First-principles data

In the lab, Zn(N3)2 (phase not stated) shows a formation enthalpy of 52 kcal/mol (298.15 K).
Q: What does r2SCAN meta-GGA give for zinc azide (Zn(N3)2) (space group C2)?
A: The heat of formation is 0.40 eV per atom.

Task: estimate the r²SCAN+rVV10 result for TlWF7 (space group R3).
Answer: heat of formation -2.75 eV per atom

Q: What does DFT (PBEsol) give for KPt3PbS2 (space group R-3m)?
A: The heat of formation is -0.36 eV per atom.

Q: What does r²SCAN+rVV10 give for Bi2Th3O7Se2 (space group P-3m1)?
A: The heat of formation is -2.99 eV per atom.

Q: What does r²SCAN+rVV10 give for Ag3 Li1 Te4 Ti1 (space group P-43m)?
A: The heat of formation is -0.48 eV per atom.

Task: estimate the DFT (PBE) result for Mn1 Sc2 (space group I4/mcm).
Answer: heat of formation 0.05 eV per atom

Q: What does r2SCAN meta-GGA give for B1 Li1 Pt3 (space group P-62m)?
A: The heat of formation is -0.55 eV per atom.

Q: What does r2SCAN meta-GGA give for B1 Lu1 Pt3 (space group P4mm)?
A: The heat of formation is -0.98 eV per atom.

Task: estimate the r2SCAN meta-GGA result for magnesium silver antimonide (MgAgSb) (space group P4/nmm).
Answer: heat of formation -0.17 eV per atom

Task: estimate the r2SCAN meta-GGA result for Co1 S1 Sc1 (space group Pnma).
Answer: heat of formation -1.02 eV per atom

Task: estimate the r2SCAN meta-GGA result for Ni3RhO6 (space group R3).
Answer: heat of formation -1.05 eV per atom

Task: estimate the r2SCAN meta-GGA result for N1 Nb1 S1 (space group Pmmn).
Answer: heat of formation -1.04 eV per atom

Task: estimate the DFT (PBE) result for K2Y2H5 (space group R-3m).
Answer: heat of formation -0.35 eV per atom

Task: estimate the r2SCAN meta-GGA result for Br2 Cs1 In1 (space group Imma).
Answer: heat of formation -1.37 eV per atom

Task: estimate the r2SCAN meta-GGA result for Pt2 Sc1 Sn2 (space group P21/m).
Answer: heat of formation -0.85 eV per atom

Task: estimate the DFT (PBE) result for Eu1 In1 Pd1 (space group Pnma).
Answer: heat of formation -0.73 eV per atom